First-principles data

- MoSi8VW2 (#123): BEEF-vdW volume 13.4 Å³ per atom
- GeSi7 (#121), +1% biaxial strain in the (001) plane: Tersoff (force field) volume 20.5 Å³ per atom